Simulation summary

According to PBEsol, a neutral Rb-on-Ba antisite (site 1 of 2) in RbKBa6 in P-6m2 (24-atom cell, from the pure elements) has a formation energy of 0.20 eV.
According to PBE, a neutral Ge-on-Mg antisite in MgGeO3 in C2/m (30-atom cell, from the pure elements) has a formation energy of 4.84 eV.